* N_O near the a-HfO2/a-In3GaZn2O8 interface, layer: amorphous In3GaZn2O8, distance from interface 1: 0.5 Å, bonded atoms: 1 Ga + 1 Hf + 1 Zn: HSE06 (remark: one site in one model; a metastable level; the glass itself may hold the carrier; includes a wider rearrangement of the stack; not converged with the cell's size; its depth differs with its charge; this method missed its lab check; includes rebonding) unrelaxed trap level (+4 → +5, initial-state geometry) above the valence band top of amorphous In3GaZn2O8 0.36 eV, relaxation energy after the vertical transition from charge +4 to +5 1.67 eV, configuration coordinate displacement ΔQ for the +5/+4 transition 5.8 amu^½ Å